Calculations on Ga$_4$Sc$_2$AlInO$_{12}$ (P1, #1) with HSE06+D3(BJ)-ATM (remark: doubtful: it includes the strain energy of another functional's geometry) yield an enthalpy of mixing ΔH$_{mix}$ from the P1 end members Ga$_2$ScAlO$_6$ and Ga$_2$ScInO$_6$ of -20.41 meV/atom.